Computed values

Al$_{3}$CuNiPt [P4mm, #99] | HSE06 hybrid DFT | density of states within about 0.2 eV of the Fermi level: 0.229 states/eV per atom
Rh$_{3}$SbZn$_{2}$ [P-3m1, #164] | r2SCAN+SOC | density of states within about 0.2 eV of the Fermi level: 0.526 states/eV per atom
As$_{2}$MoV [P-3m1, #164] | DFT (PBEsol) | density of states within about 0.2 eV of the Fermi level: 0.563 states/eV per atom | mean Fermi velocity: 3.416 10⁵ m/s | shear modulus (Hill average): 118.2 GPa | Young's modulus (Hill average): 291.2 GPa | elastic constant C11: 263.0 GPa | elastic constant C12: 96.57 GPa
CGe$_{3}$Pb$_{2}$ [Cm, #8], external pressure of 4 GPa | r2SCAN+rVV10+SOC | density of states within about 0.2 eV of the Fermi level: 0.089 states/eV per atom
AgSnZr [P6$_{3}$mc, #186] | LAK | density of states within about 0.2 eV of the Fermi level: 0.314 states/eV per atom
AgAsCl$_{6}$Cs [C2, #5], ε_[001] = +1%, uniaxial | r2SCAN meta-GGA (remark: doubtful: the average over energy may be far from the value at the Fermi level itself, and can even change the other way) | density of states within about 0.2 eV of the Fermi level: 0.583 states/eV per atom
NbNiTe [P3m1, #156], lattice parameters set to NiSbTe values | BEEF-vdW | density of states within about 0.2 eV of the Fermi level: 0.736 states/eV per atom | mean Fermi velocity: 1.521 10⁵ m/s | spin polarisation near the Fermi level: 80.05 % | largest spin moment on one atom: 0.647 μB
NiRu$_{5}$Ti [P4/mmm, #123] | HSE12 | density of states within about 0.2 eV of the Fermi level: 0.729 states/eV per atom